a-InGaZnO (In:Ga:Zn = 3:2:1), In atom (bonded to 5 O and 1 H; to 5 O without the defect; 2.17 Å from the defect) at interstitial H (charge -1; as H on metal; nearest metals In at 1.9 Å, In at 2.2 Å, In at 2.7 Å, In at 2.8 Å and Ga at 2.9 Å) by DFT-r2SCAN (remark: not checked against measurements; a learned potential made the glass; usually not the lowest form at this charge; without the cell's charged background, about 0.2 eV higher per unit of positive charge; with the core hole its sign may differ) => initial-state In 1s binding-energy shift (relative to its element's mean in the defect-free film) 0.22 eV, initial-state In 1s binding-energy shift (relative to the same atom without the defect) 0.04 eV